DFT results

Q: What does HSE06 give for MgCdHgSe3 (Imm2)?
A: The calculated band-gap energy is 1.46 eV.

Q: What does PBEsol give for MgHf4InN2 (P-6m2)?
A: The calculated band-gap energy is 0.00 eV.

Q: What does r²SCAN+D4 give for K2InBr5 (C2)?
A: The calculated band-gap energy is 3.25 eV.

Task: estimate the rev-vdW-DF2 result for BaPdSnSi2 (I4mm) (cell parameters taken from BaPdGeSi2).
Answer: calculated band-gap energy 0.00 eV

Task: estimate the WC result for La2InSi (P4/mmm) (cell parameters taken from La2InGa).
Answer: calculated band-gap energy 0.00 eV

Q: What does PBEsol give for AgAs3 (R-3m)?
A: The calculated band-gap energy is 0.00 eV.

Task: estimate the MS0 result for Na2MgZrS4 (P2/m) (on the lattice of Na2MgZrSe4).
Answer: calculated band-gap energy 1.83 eV

Q: What does LDA give for RbTlIn2Cl4 (P2/m) (+3.6% biaxial strain in the (010) plane)?
A: The calculated band-gap energy is 1.95 eV.

Task: estimate the HSE06 result for NaLiAg2HfS4 (P-42m).
Answer: calculated band-gap energy 2.79 eV

Task: estimate the DSH result for CsSnSe3 (P-1).
Answer: calculated band-gap energy 2.71 eV

Q: What does mBEEF give for Y2InGe (Amm2) (cell parameters taken from La2InGe)?
A: The calculated band-gap energy is 0.00 eV.

Task: estimate the LDA result for AlSCl (P3m1).
Answer: calculated band-gap energy 3.49 eV